With DD-RSH-CAM, we obtain for interstitial B in 2H-MoS2 (space group P63/mmc) (remark: a lower state may be missing; a further charge may be stable; this method missed its lab check) a lowest stable charge state q of -1 e.

With hybrid DFT (HSE06), we obtain for N substituting for O in monoclinic HfO₂ (space group No. 14) (3-coordinate O site, mean O–Hf bond length 2.08 Å, spin-only moments 1 μB (charge +4) and 0 μB (charge +3), charge +4 in a higher-lying local minimum) (remark: it has rearranged away from the named sites; one charge is never the lowest (negative U); such energies were too low in their lab check) a vertical emission energy for radiative capture of an electron by the defect in charge state +4 of 3.16 eV.

Calculations on the reaction Ru(CH3C(O)CC(CH3)O)* → Ru* + CH3C(O)CC(CH3)O* on Ru/Si-terminated CsCl-type RuSi(110) with r2SCAN+rVV10//rev-vdW-DF2 (remark: this method puts whole depositions too far uphill) yield a reaction energy with each species adsorbed separately of 0.51 eV.

Calculations on subsurface F migration toward the (111) surface of Cu (areal density 2.0 F atoms/nm², from the strongest binding site no more than 2.15 Å below the surface to the strongest one on it) with BEEF-vdW on rescaled rev-vdW-DF2 geometries (remark: not checked against measurements) yield an overall ΔE‡ (no ZPE correction) of 0.00 eV.

Calculations on the elementary step *EtCp + *O → *cyclo[C(CH₂CH₃)CCHCHCH] + *OH over Ru(101̄5) with optB88-vdW//rev-vdW-DF2 (remark: not checked against measurements) yield a reaction energy with each species adsorbed separately of 0.27 eV.

Calculations on NaAuIn₂ (space group No. 63) (structure optimized with r2SCAN, axes chosen so that b > c > a) with r2SCAN + Boltzmann transport with a constant relaxation time (remark: this method missed its lab check on Hall coefficients for a constant mean free path; the mean Hall coefficient's sign depends on the scattering that is assumed) yield a low-field ordinary Hall constant at 295 K for a field applied along the a direction (positive if hole-like) of -2.73 ×10⁻¹⁰ m³/C, a weak-field ordinary Hall coefficient at 295 K with the magnetic field along the b axis of -0.359 ×10⁻¹⁰ m³/C, an ordinary weak-field Hall coefficient at 295 K with the field along the c axis (negative for electron-like carriers) of 2.26 ×10⁻¹⁰ m³/C and a directionally averaged low-field Hall coefficient R_0 at T = 295 K of -0.275 ×10⁻¹⁰ m³/C.

With optB88-vdW//rev-vdW-DF2, we obtain for CH₃NCH(a) → CH₃NC(a) + H(a) on the Al-terminated (100) face of RuAl (remark: the same calculation in rev-vdW-DF2 missed its lab check) an activation energy from the adsorbed reactant of 1.05 eV.

Calculations on an O atom (of a hydroxyl; neighbours Ga at 1.96 Å (which has 4 O), In at 2.27 Å (6 O), In at 2.30 Å (6 O); H at 1.001 Å; 1.0 Å from the defect) at interstitial H (charge +1; as a hydroxyl; nearest metals Zn at 2.4 Å, In at 2.6 Å, Ga at 2.6 Å, In at 2.8 Å and In at 3.1 Å) in a-InGaZnO (In:Ga:Zn = 5:1:3) (broadened by 1 eV, energy scale aligned to the experimental peak of ZnO) with LAK with a full core hole on r2SCAN geometries (remark: not checked against measurements; a learned potential made the glass) yield an O K-edge absorption cross section at the 1st of 2 peaks of 1.08 Mb and a peak absorption cross section at the oxygen K edge (2nd peak out of 2) of 1.34 Mb.

Calculations on TaCl₅ on F- and NH-terminated β-Si₃N₄(0001) (6.0 and 6.0 per nm², respectively) (not dissociated, surface concentration 0.67E14 cm-2) with ωB97M-V//r2SCAN+rVV10 (remark: not checked against measurements) yield an adsorption energy E_ads (negative = exothermic) of -0.83 eV.

Calculations on Mo substituting for Ni in NiSi₂ (space group No. 225) with DFT-PBEsol (remark: not checked against measurements) yield an Ω_rel of 6.8 Å3, a slope of the defect formation energy versus biaxial strain in the (001) plane (tensile positive) of -39 meV/% and a strain derivative of the defect formation energy under uniaxial tension along [100] of -11 meV/%.

With BEEF-vdW on rescaled rev-vdW-DF2 geometries, we obtain for substitutional N at the Pt site 1.0 Å below the Si-terminated PtSi(011) surface (cell edges b₀ < a₀ < c₀, N sits off the site in the optimized structure) (remark: the same calculation in rev-vdW-DF2 missed its lab check on pure metals) a reaction energy of N-for-Pt substitution by NH₃ gas, with 3/2 H₂(g) and solid Pt as by-products of 2.08 eV and a seg. energy (ref. like site at depth 4.0 Å, negative favors this site) of -0.08 eV.

Calculations on a germanium–silicon divacancy (V(Ge)–V(Si)) in zinc blende SiGe (an ordered alloy, charge +1, spin 1/2, about Cs symmetry, nucleus: Ge with 3 Si at 2.38 to 2.40 Å, 6.11 Å from the atom with the most spin) with hybrid DFT (HSE06) (remark: the isotropic part lacks core polarization) yield an a_iso(⁷³Ge) of -51.7 MHz and a b(⁷³Ge) (hyperfine tensor with A∥ = a + 2b) of -9.45 MHz.

Calculations on the etch step (*O)3Si(CH3) + HF(g) + NH3(g) → (*O)2SiF(CH3) + *OH + NH3(g) (HF breaking the Si-O back bond, with NH3 as the proton's relay) on a-SiO₂ with Si-CH₃ species at an areal density of 4.1 nm⁻² (initial d(Si-O) = 1.62, 1.64, 1.67 Å and d(Si-C) = 1.85 Å at the reacting Si, 1.62 Å bond broken, cell area 1.45 nm²) with transition-state theory on r2SCAN+rVV10 (remark: this method missed its lab check on barriers; may include the release of crowding strain; one patch of a glass that a learned potential made; one site of one small amorphous model; the products lie above the transition state) yield a log10 of the rate constant in s⁻¹ for passage from the adsorbed state through the TS at 25 °C of 1.6, a log10 of the rate constant in s⁻¹ for passage from the adsorbed state through the TS at 250 °C of 5.8 and a log10 of the rate constant in s⁻¹ for passage from the adsorbed state through the TS at 600 °C of 8.1.

With transition-state theory on optB88-vdW//r2SCAN+rVV10 (no better than guessing on published processes), we obtain for the initial uptake of MoOCl4 after the inhibitor trimethoxy(propyl)silane (100 Pa; a full layer wherever it stays) on bare TiN(100) vs. a-SiO₂, σ(OH) = 4.1 nm⁻² (under 10 Pa of precursor) (remark: r2SCAN+rVV10 missed its lab check on sticking probabilities; first steps on ideal surfaces, not a film's selectivity; one patch of a glass that a learned potential made; the slab has a lower form; this approach missed its lab check on selectivity; uptake on TiN(100) may be too high) a log₁₀ of the uptake selectivity ratio, TiN(100) over SiO₂, at 250 °C of 17.4, a log₁₀ of the uptake selectivity ratio, TiN(100) over SiO₂, at 400 °C of 14.6 and a log₁₀ of the uptake selectivity ratio, TiN(100) over SiO₂, at 550 °C of 2.4.

Calculations on the Cu–vacancy complex (Cu(Zn)–V(Zn)) in wurtzite ZnO (space group No. 186) (charge -2, spin 1/2, about Cs symmetry, nucleus: O with 4 Zn at 1.96 to 1.99 Å, 4.87 Å from the atom with the most spin, mean of 2 alike) with hybrid DFT (HSE06) yield an isotropic ¹⁷O hyperfine constant A_iso of -1.16 MHz, an A_dip(¹⁷O) (A∥ = A_iso + 2A_dip) of -0.38 MHz, a N↑ − N↓ in the atom's Voronoi cell of 0.002 electrons and a PAW-sphere p spin population of the atom of 0.001 electrons.

Calculations on ZrNi2 (space group Fd-3m) (r2SCAN structure) with PBEsol + Boltzmann transport with a constant relaxation time (remark: the same calculation in r2SCAN missed its lab check on Hall coefficients for a constant mean free path; the lattice has imaginary phonons at 295 K in one or more functionals; the mean Hall coefficient's sign depends on the scattering that is assumed) yield an ordinary low-field Hall coefficient R_H at 295 K (negative for electrons) of 1.60 ×10⁻¹⁰ m³/C.